Calculated properties

TiRhGe, (11-20) film, about 9 Å thick (on the ordered crystal's own axes); HSE06; vacuum work function: 4.38 eV
VSn(10-10) surface (P6/mmm, no. 191), 12.5 Å film; HSE06; vacuum work function: 4.08 eV
LaRh4In6(001) surface (I-42m, no. 121), 14.9 Å film; PBEsol; vacuum work function: 4.18 eV
Zr4Zn2S (C2/m), (100) surface, 8.9 Å film; r2SCAN; vacuum work function: 3.64 eV
Ti4In3, (0001) film, about 12 Å thick ({0001} on the underlying hexagonal axes), with Mg for the outermost In; PBEsol; vacuum work function: 4.18 eV
Y2ScAu(010) surface (Imm2, no. 44), 10.2 Å film; r2SCAN; vacuum work function: 3.33 eV
Sc4TiIn5(110) surface (P4/mmm, no. 123), 8.8 Å film; HISS (remark: doubtful); vacuum work function: 3.93 eV
Y2NiZn, (110) film, about 10 Å thick, with Cu for the outermost Y; HSE06; vacuum work function: 3.96 eV